DFT results

Task: estimate the DFT-PBEsol result for Ag2In3 [P-3m1].
Answer: volume 22.3 Å³/atom